Computed values

Pt3SeS5 (R3) / RPA@r2SCAN / energy of formation -0.45 eV/atom
Cu2HgGeS3Se (Cm) / PET-OMAD-S (machine-learned potential) / energy of formation -0.31 eV/atom
strontium platinum arsenide (SrPt2As) (I-42d) / DFT (r2SCAN) / energy of formation -0.79 eV/atom
CuSeF (C2/m) / DFT (LDA) (remark: doubtful: it includes the strain energy of another functional's geometry) / energy of formation -0.67 eV/atom
calcium hafnium zirconium antimonide (Ca2HfZrSb4) (P2/m) / DFT (r2SCAN) / energy of formation -0.94 eV/atom
FeAg3C6N6 (P-31m) / WC (remark: doubtful: it includes the strain energy of another functional's geometry) / energy of formation 0.47 eV/atom
hafnium zinc silicide (Hf2Zn3Si) (Fmmm) / optB88-vdW (remark: doubtful: it includes the strain energy of another functional's geometry) / energy of formation -0.34 eV/atom
MgSnBi2 (P4/mmm) / hybrid DFT (HSE06) (remark: doubtful: it includes the strain energy of another functional's geometry) / energy of formation 0.03 eV/atom